ordered Rb0.5K0.5LaTe2 (C2/m)
functional: DFT-PBE
computed Eg^dir: 1.810 eV